Computed values

## ferroelectric orthorhombic HfO2, silicon-lanthanum pair (Si_Hf–La_Hf), charge 0, spin 1/2, about C1 symmetry, nucleus: Hf with 7 O at 2.05 to 2.23 Å, 2.23 Å from the atom with the most spin
DD-PBE0 on HSE06 geometries results
remark: a lower, rearranged state exists; the electron may be partly the host's own
site spin magnetisation (Voronoi-cell integration): -0.011 electrons

## 4H-SiC (space group P63mc), carbon-scandium pair (C_i–Sc_Si), 4H polytype, charge -2, spin 1/2, on the quasi-cubic site of Si, about Cs symmetry, nucleus: Si with 4 C at 1.73 to 1.88 Å, 1.73 Å from the atom with the most spin, mean of 2 alike
DD-PBE0 on HSE06 geometries results
site spin magnetisation (Voronoi-cell integration): 0.025 electrons

## diamond cubic Si, lithium-platinum pair (Li_i–Pt_Si), charge -1, spin 1, about Cs symmetry, nucleus: Si with 4 Si at 2.35 to 2.37 Å, 3.7 Å from the atom with the most spin, mean of 2 alike
DD-PBE0 on HSE06 geometries results
remark: the ground state is unsure; sensitive to the k-mesh
site spin magnetisation (Voronoi-cell integration): 0.041 electrons